First-principles data

According to HSE06, MgCd5S6 (Cm) has a volume of 25.0 Å³/atom.
At the r2SCAN+D3(BJ) level, monoclinic Al$_4$HfZrN$_4$ (#10) shows a volume of 11.4 Å³/atom.